Calculated properties

Crystal  Symmetry  System  Method  Remark  Result
reaction H2* → 2 H* on C-precovered (10.0 nm⁻²), Al-terminated Al3Ta(110)  -  1.4 nm² surface supercell  harmonic transition-state theory on RPBE//rev-vdW-DF2  the surface itself rearranges; counts from the reactant's rearranged layer; may include a further rebuilding of the surface; a lower path may have been missed  log10 of the reaction probability per collision from the gas (300 °C, if the layer doesn't block it) -6.0
trisilylamine adsorbed on hydroxylated monoclinic HfO2(001), with 7.6 bridging OH per nm²  -  intact molecule, surface coverage 0.95 nm^-2  r2SCAN+rVV10  -  net Bader charge on the adsorbate 0.19 e; vacuum level shift on adsorption 0.02 eV
amorphous In-Ga-Zn oxide (In:Ga:Zn = 1:4:1)  -  O atom (of a hydroxyl; neighbours Ga at 1.87 Å (which has 5 O), Ga at 1.98 Å (5 O); H at 0.964 Å; 0.96 Å from the defect) at interstitial H (charge +1; as a hydroxyl; nearest metals Ga at 2.5 Å, Ga at 2.5 Å, Ga at 2.8 Å, Ga at 2.8 Å and In at 3.0 Å)  LAK on r2SCAN geometries  such values missed their lab check; a learned potential made the glass  quadrupole coupling C_Q of ¹⁷O -7.10 MHz; field-gradient asymmetry η 0.40
amorphous In-Ga-Zn oxide (In:Ga:Zn = 3:1:1)  -  Zn atom (bonded to 4 O; 2.20 Å from the defect) at an O vacancy holding one H (charge -1; as H on metal; the missing O was bonded to 3 In and 1 Zn; nearest metals In at 2.0 Å, Zn at 2.2 Å, In at 2.3 Å, In at 2.3 Å and Ga at 3.0 Å)  LAK on r2SCAN geometries  such values missed their lab check; a learned potential made the glass; it may ionize in a larger cell; metals trap two of the electrons, and in HSE06 such forms are almost never as stable as charge +1; includes a lasting rearrangement of the glass  quadrupole coupling C_Q of ⁶⁷Zn -27.3 MHz
the aqueous cleavage of the Hf-O bond of Hf(OH)3-OAl(OH)2(H2O) (a cluster model of doped or mixed HfO2) by H3PO4  -  3 further explicit waters, etchant at 1 mol/L, a path on which the metal first binds the new group  PBE0-D3(BJ)/SMD//B3LYP-D4  this method missed its lab check; includes the metal's uptake of water; the metal may hold too few waters; forms with a further bridge, which can be much lower, were left out  Gibbs energy of the reactant complex relative to the separated reactants (25 °C) -86.5 kJ/mol; Gibbs energy of the first transition state relative to the separated reactants (Hf-O forms, 25 °C) -56.4 kJ/mol; Gibbs energy of the intermediate relative to the separated reactants (with the bond whole and a new group other than water on the metal, 25 °C) -111.9 kJ/mol; Gibbs energy of the second transition state relative to the separated reactants (Hf-O breaks, 25 °C) -72.3 kJ/mol; Gibbs energy of the product complex relative to the separated reactants (25 °C) -114.5 kJ/mol
Zr  P63/mmc  interstitial N at the prismatic ⟨a⟩ edge dislocation, Burgers vector 1/3⟨11-20⟩, line along [0001], glide plane (1-100), one defect per 10.2 Å of line  GGA-PBEsol  -  distance from N to its nearest atom (in the bulk) 2.22 Å; Löwdin charge of N (in the bulk) -0.62 e
bimolecular gas-phase exchange GeCl3CH2CH3 + Zn(C2H5)2 → GeCl2(CH2CH3)2 + Zn(C2H5)Cl  -  -  PBE0-D3(BJ)//ωB97X-D3(BJ)  not checked against measurements  activation enthalpy at 298 K (from separated reactants, singlet path) 61.1 kJ/mol
gas-phase ligand exchange Sb(N(CH3)2)3 + AlCl3 → Sb(N(CH3)2)2Cl + Al(N(CH3)2)Cl2  -  -  ωB97M-V//ωB97X-D3(BJ)  not checked against measurements  reaction enthalpy at 298 K -31.6 kJ/mol; Gibbs energy of reaction at 100 °C and 1 bar -38.4 kJ/mol; Gibbs energy of reaction at 200 °C and 1 bar -40.2 kJ/mol; Gibbs energy of reaction at 300 °C and 1 bar -42.0 kJ/mol; Gibbs energy of reaction at 400 °C and 1 bar -43.8 kJ/mol
CaTiO3-based perovskite alloy with 1 Sr on the Ca sublattice and 1 Zr on the Ti sublattice per 8 formula units  -  SG P1, 1 SQS cell, unstressed, pc axes a ≤ b ≤ c  GGA-PBEsol  the same calculation in r2SCAN+rVV10 missed its lab check; the perovskite cell's tilts and polarity may come from its cation order; the cell is polar, so this may be a frozen ferroelectric's response  soft-mode frequency along a 81 cm-1; soft-mode frequency along b 88 cm-1; soft-mode frequency along c 81 cm-1; soft-mode share of the ionic permittivity along a 0.12; soft-mode share of the ionic permittivity along b 0.12; soft-mode share of the ionic permittivity along c 0.15
reaction HCl* → Cl* + H* on Si-terminated MnP-type RhSi(011) (axes b < a < c) precovered with 8.8 Cl per nm²  -  1.58 nm² surface supercell  rev-vdW-DF2  not checked against measurements  reaction energy (each species adsorbed separately) -0.60 eV
diamond-cubic Ge  Fd-3m  In on Ge's site next to N on Ge's site, at the measured lattice, charge 0, atom: N with 3 Ge at 2.06 Å and 1 In at 2.34 Å, part of the defect  r2SCAN ΔSCF  such values missed their lab check; one k-point can split like atoms by about 0.3 eV; less sure, as charge may have moved towards the hole  core-level N 1s binding-energy shift (relative to N on Ge's site at charge -1) 1.13 eV; final-state (screening) part of the N 1s shift (relative to N on Ge's site at charge -1) -0.21 eV
anatase TiO2  -  nitrogen substituting for oxygen, M_tot = 1 μ_B at q = 0, M_tot = 0 μ_B at q = -1  HSE  one charge is never the lowest (negative U); the host also self-traps holes; such energies were too low in their lab check  vertical emission energy if radiative (hole capture at charge -1) 0.58 eV; vertical photoionization energy (hole release from charge 0) 2.88 eV
reaction Ni(dmap)2* → Ni(CH3N(CH3)CHCH(CH3)O)(dmap)* + H* on Ni/Si-terminated NiSi(111)  -  dmap: 1-dimethylamino-2-propoxide  harmonic transition-state theory on RPBE//rev-vdW-DF2  the barrier may be far too high, as the path may not begin at the reactant's lowest pose  log10 of the forward rate constant in s⁻¹ (200 °C) -13.4; log10 of the forward rate constant in s⁻¹ (300 °C) -8.9; log10 of the forward rate constant in s⁻¹ (400 °C) -5.7; log10 of the backward rate constant in s⁻¹ (300 °C, per site at unit coverages) -4.5; log10 of the reaction probability per collision from the gas (300 °C) -2.9
amorphous GaZnO_x (Ga/Zn = 1/2)  -  O atom (bonded to 1 Ga and 3 Zn; 2.69 Å from the defect) at interstitial H (charge -1; as H on metal; nearest metals Zn at 1.6 Å, Zn at 2.0 Å, Zn at 2.4 Å, Ga at 2.5 Å and Ga at 2.9 Å)  HSE06 on r2SCAN geometries  such values missed their lab check; a learned potential made the glass; usually not the lowest form at this charge; includes a lasting rearrangement of the glass  quadrupole coupling C_Q of ¹⁷O -2.52 MHz
hydroxylated α-Al2O3(0001), with 15.3 bridging OH per nm²  -  C atom (in a molecule with no bond to the surface; bonded to 2 H, N and C; one of 8 alike) of intact adsorbed Hf(NEt2)4, coverage 0.73 per nm²  r2SCAN ΔSCF on r2SCAN+rVV10 geometries  its lab check passed, but had no case like this  core-level C 1s binding energy (from the vacuum level of the adsorbate-free surface, calibrated to one measured line) 289.93 eV
Cl-Si(100) surface (2×1, 1 Cl on each dimer atom)  -  etch step (*Si)2(*SiCl)SiCl + ClF(g) → (*Si)2SiClF + *SiCl2 (ClF breaking the Si-Si dimer bond), 1.18 nm² supercell  HSE06-D3(BJ)//r2SCAN+rVV10  not checked against measurements  adsorption energy before reaction (negative if bound) -0.16 eV; reaction energy (from the separated reactants to the product, at the best site found) -3.80 eV
fluorinated bixbyite In2O3(111), with 10.1 F per nm²  -  recoil ejection of F from the surface, outermost F atom with 1 F-In bond to the surface, recoil along the outward surface normal, 1.78 nm² cell, 0 K  r2SCAN molecular dynamics  not checked against measurements; from the kinematics of one elastic head-on hit from behind, so not a sputtering threshold  minimum He ion energy to give the threshold recoil 7.35 eV; minimum Ne ion energy to give the threshold recoil 4.23 eV; minimum Ar ion energy to give the threshold recoil 4.83 eV; minimum Kr ion energy to give the threshold recoil 7.01 eV; minimum Xe ion energy to give the threshold recoil 9.56 eV; minimum electron energy to give the threshold recoil 35.3 keV
ordered Ga0.875Al0.125As  F-43m  yttrium substituting for gallium, ordered alloy, 24g site, CN = 4 (As), mean bond 2.46 Å  r2SCAN with HSE06 band edges  -  only stable charge 0.00 e
OH-terminated α-cristobalite SiO2(101) with 4.9 OH nm⁻² as single silanols  -  reaction O-BCl2* + H2 → O-BHCl* + HCl (co-reactant's ligand exchange; following O-H* + BCl3 → O-BCl2* + HCl; the grafted B is bonded to one O of the surface), 1.63 nm² surface cell  HSE06-D3(BJ)//r2SCAN+rVV10 with a CCSD(T) cluster correction  not checked against measurements  adsorption energy before reaction (negative if bound) -0.09 eV; reaction energy (from the separated reactants to the separated products) 0.60 eV; reaction energy (from the separated reactants to the adsorbed products, before desorption) 0.16 eV; desorption energy of the gaseous product 0.44 eV
MoSi2(112) (tetragonal, Si termination) with H on one top-plane Si site  -  H displaced to one side of the vacant site, energy includes forming the vacancy  RPBE on rescaled rev-vdW-DF2 geometries  the same calculation in rev-vdW-DF2 missed its lab check on pure metals  substitution energy (H taken from gaseous ½ H2, Si returned to solid Si) 0.56 eV; segregation energy (from the like site 4.4 Å deep, negative if this site is favored) -1.88 eV
interstitially incorporated Mo in amorphous Ta3N5  -  q = +6, ensemble mean over amorphous models, lowest-energy site in each  r²SCAN  this method missed its lab check; a learned potential made the glass  distance from Mo to its nearest atom 1.83 Å
(111) face of bare platinum  -  ordered monolayer of the alcohol C18H38O (R-OH → RO* + ½ H2, R = octadecyl), grafting density 5 molecules/nm², 1 per simulation cell  optB88-vdW on rev-vdW-DF2 geometries  this kind of calculation missed its lab check; such changes were mostly too negative; noisy by about 0.05 eV  change in work function on coating -1.26 eV
hydroxylated (-111) surface of monoclinic ZrO2 with 4.5 bridging OH groups per nm²  -  surface O atom (bonded to H and Zr, and to W of the adsorbate; 0.5 Å above the adsorbate-free surface's top heavy atom) beside intact adsorbed WF6, adsorbate coverage of 0.75 per nm²  PBEsol ΔSCF on r2SCAN+rVV10 geometries  its lab check passed, but had no case like this; a bond of the surface opens  core-level O 1s binding energy (from the vacuum level of the adsorbate-free surface, calibrated to one measured line) 537.04 eV; core-level O 1s binding-energy shift (relative to the substrate's own line) 2.21 eV
h-BN  P63/mmc  Be on B's site next to a vacancy of N, at the measured lattice, charge -1, spin 1/2, about C2v symmetry, nucleus: B with 3 N at 1.43 to 1.44 Å, 2.47 Å from the atom with the most spin  r2SCAN on HSE06 geometries  -  quadrupole coupling eQVzz/h of ¹¹B 3.56 MHz; net spin on the atom (in its Voronoi cell) 0.050 electrons
heavily doped InSb (F-43m) with 3.12% substitution of In by Y ([Y] = 4.5×10²⁰ cm⁻³)  -  neutral dopants in a periodic supercell, lattice constants fixed at the undoped r2SCAN+rVV10 values, without SOC  LAK on r2SCAN geometries  not checked against measurements  dopant scattering potential for electrons (rms matrix element times cell volume, between states 0.83 Å⁻¹ apart and 0.74 eV from the band edge) 120 eV Å³
reaction of the silicon oxynitride model cluster Si(NH2)2(OH)-OSiH3 with H3PO4 and H3O⁺ in water to break the Si–O bond  -  microsolvated by 3 additional H2O, c(preassociated etchant) = 1 mol/L, associative path  ωB97M-V/C-PCM//B3LYP-D4  this method missed its lab check  Gibbs energy of the third intermediate relative to the separated reactants (adduct, 25 °C) -13.3 kJ/mol; Gibbs energy of the fourth intermediate relative to the separated reactants (adduct, 25 °C) -78.8 kJ/mol; Gibbs energy of the fifth transition state relative to the separated reactants (Si-O forms, 25 °C) -53.9 kJ/mol; Gibbs energy of the fifth intermediate relative to the separated reactants (adduct, 25 °C) -78.6 kJ/mol; Gibbs energy of the sixth intermediate relative to the separated reactants (adduct, 25 °C) -81.0 kJ/mol; Gibbs energy of the seventh intermediate relative to the separated reactants (adduct, 25 °C) -64.3 kJ/mol
a Si dangling bond (backed by three N) with added Br near the interface of Si3N4 on the polar faces of GaN  -  1.0 Å into the amorphous Si3N4 from interface 2, the N face, (000-1), of GaN against Si3N4  HISS  one site in one model; the site was built around H, so may be tight; a lower structure may be missing; the defect moves or rebonds away from this site; not checked against measurements  binding energy (positive if bound) relative to a free Br atom (charge +1 before and after) 1.71 eV; binding energy (positive if bound) relative to a free Br atom (charge 0 before and after) 2.99 eV; binding energy (positive if bound) relative to a free Br atom (Fermi level at mid-gap of GaN) 1.71 eV; binding energy (positive if bound) relative to a free Br atom (Fermi level at the CBM of GaN) 2.73 eV
amorphous InGaO_x (In/Ga = 2/1)  -  In atom (with a share of the trapped electrons; neighbours O at 2.11, 2.13, 2.24 and 2.34 Å; nearest metal Ga at 2.64 Å; 2.55 Å from the defect) at interstitial H (charge -1; as a hydroxyl; nearest metals In at 2.5 Å, Ga at 2.6 Å, In at 2.6 Å, In at 2.7 Å and In at 3.3 Å)  LAK on r2SCAN geometries  such values missed their lab check, which had only other elements; a learned potential made the glass; metals trap two of the electrons, and in HSE06 such forms are almost never as stable as charge +1  quadrupole coupling C_Q of ¹¹⁵In -246 MHz; field-gradient asymmetry η 0.36
ZnO(0001) (wurtzite, hydroxylated, 5.6 bridging OH/nm²)  -  Zn atom (in HOZn; bonded to O, and to 2 O of the surface) of the adsorbed product of the step O-ZnEt* + OH → O-Zn(OH)* + Et (earlier: ZnEt2 binds at O-H and loses Et as C2H6), adsorbate coverage of 0.92 per nm²  r2SCAN ΔSCF on r2SCAN+rVV10 geometries  not checked against measurements; the slab has an unscreened polarization field; the product may have lower forms  core-level Zn 2p3/2 binding-energy shift (relative to Zn bonded to 2 C in gaseous ZnEt2) -3.40 eV; initial-state part of the Zn 2p3/2 shift (relative to Zn bonded to 2 C in gaseous ZnEt2) -2.49 eV; final-state (screening) part of the Zn 2p3/2 shift (relative to Zn bonded to 2 C in gaseous ZnEt2) -0.91 eV
bond-breaking step HCOOH* → CHOH* + oxygen adatom on ruthenium (0001) with a preadsorbed CH2CHCH2 density of 2.9 nm⁻²  -  1.02 nm² surface supercell  optB88-vdW//rev-vdW-DF2  the same calculation in rev-vdW-DF2 missed its lab check on clean surfaces' barriers  activation barrier from the adsorbed reactant 0.72 eV; energy of the transition state less that on the clean surface, both relative to the gas 0.06 eV
wet-etch step in which aqueous HF2⁻ breaks the Si-Ge bond of the SiGe cluster model Si(GeH3)(OH)2-GeH3  -  extra explicit waters: 6, etchant: 1 M, mechanism: associative  PBE0-D3(BJ)/SMD//B3LYP-D4  this method missed its lab check  Gibbs energy of the reactant complex relative to the separated reactants (25 °C) 9.5 kJ/mol; Gibbs energy of the first transition state relative to the separated reactants (Si-F forms, 25 °C) 49.7 kJ/mol; Gibbs energy of the first intermediate relative to the separated reactants (adduct, 25 °C) 30.6 kJ/mol; Gibbs energy of the second transition state relative to the separated reactants (Si-Ge breaks, 25 °C) 39.4 kJ/mol; Gibbs energy of the second intermediate relative to the separated reactants (with the bond broken and a new group on the center, 25 °C) 12.9 kJ/mol; Gibbs energy of the third transition state relative to the separated reactants (H transfer, 25 °C) 20.0 kJ/mol
Rh  Fm-3m  decohesion at a (111) layer of iron atoms substituting for rhodium, 1 Fe per 4 primitive in-plane unit cells (planar density 4.0 × 10¹⁴ cm⁻²), electrically neutral cell, fracture plane between layers initially 2.19 Å apart  PBEsol on rescaled r2SCAN geometries  not checked against measurements  change in the rigid work of separation per Fe atom (from the pure crystal's) 0.04 eV; peak traction (in rigid separation, estimated at r2SCAN's peak opening) 36.9 GPa; relative change in the peak traction (from the pure crystal's, estimated at r2SCAN's peak opening) -2.4 %